Q: What does PBEsol give for monoclinic Sn4InSb3Se10 (Pm)?
A: The enthalpy of formation is -0.3 eV per atom.

Task: estimate the PBE result for a neutral C-site vacancy in cubic Si4Ge3C (P-43m) (32-atom supercell).
Answer: density of states within about 0.4 eV of the Fermi energy 0.222 states/eV per atom

Q: What does r²SCAN give for the (001) surface of MgCuAl2 (Cmcm) (7.0 Å film)?
A: The electron work function is 4.0 eV.

Task: estimate the PBEsol result for a thin (11-20)-oriented layer of tantalum mononitride (TaN) (thickness ≈ 10 Å, V substituted for the outermost Ta).
Answer: density of states within about 0.2 eV of the Fermi energy 0.292 states/eV per atom, spin polarisation of the electronic states near the Fermi level -1.77 % and maximum spin magnetic moment on a single atom 1.162 μ_B

Q: What does r²SCAN give for the (11-20) surface of ZrMoN2 (P-6m2) (7.4 Å film)?
A: The surface energy γ is 1.8 J/m^2.

Task: estimate the HSE06 result for a thin (111)-oriented layer of elemental tin (Sn) (thickness ≈ 8 Å, Sb substituted for the outermost Sn).
Answer: calculated energy gap 0.0 eV

Q: What does r²SCAN give for the (11-20) lonsdaleite germanium surface (12.0 Å slab, dangling bonds saturated with H)?
A: The electron affinity (EA) is 3.4 eV.

Task: estimate the PBE result for rhombohedral Cd2Zn5O7 (R3m).
Answer: C33 207.9 GPa and C44 23.40 GPa

Q: What does HSE06@PBE give for the (110) chalcopyrite magnesium silicon nitride surface (I-42d) (9.8-Å-thick slab)?
A: The VBM depth below vacuum is 6.2 eV.

Q: What does PBE give for a neutral Si-site vacancy (site 12 of 13) in monoclinic Ge3Si13 (Cm) (germanium-rich, 32 atoms/cell) (remark: doubtful: it includes the strain energy of another functional's geometry)?
A: The energy of formation is 2.9 eV.

Task: estimate the r²SCAN result for monoclinic HfTi3N4 (C2/m) (remark: doubtful: it includes the strain energy of another functional's geometry).
Answer: enthalpy of formation -1.9 eV per atom

Q: What does LDA give for tetragonal MnCoAl2 (P4/mmm)?
A: The net magnetic moment μ is 0.4 μB/atom.